First-principles data

crystal	system	method	remark	initial-state part of the Ge 2p shift (relative to the mean line inside the Si0.5Ge0.5 without the defect) [eV]	final-state (screening) part of the Ge 2p shift (relative to the mean line inside the Si0.5Ge0.5 without the defect) [eV]
pseudomorphic Si$_{0.5}$Ge$_{0.5}$/Si(001)	Ge atom (bonded to 1 Si at 2.41 Å and 2 Ge at 2.46 to 2.52 Å; 2.1 Å from the defect's centre; 6.2 Å into the Si0.5Ge0.5 from the interface) at a Si vacancy (charge -1; spin moment 1 μB; 4.9 Å into the Si0.5Ge0.5 from the interface) in a stack	PBEsol ΔSCF on HSE06 geometries	atoms' shifts narrowly missed their lab check; one small model of the interface	-0.47	-0.20